P42/nmc tetragonal HfO2, Yb on 18.8% of cation sites, compensating O vacancies on 4.69% of O sites (stress-free, one quasi-random Hf26Yb6O61 cell) was studied in r2SCAN+rVV10 (remark: the tetragonal cell is distorted, and is tetragonal only on average; nearer to cubic than to tetragonal), where its mean Yb charge state from Bader partitioning, positive for electron loss equals 2.23 e, its mean Hf charge state from Bader partitioning, positive for electron loss equals 2.73 e and its mean O charge state from Bader partitioning, positive for electron loss equals -1.38 e.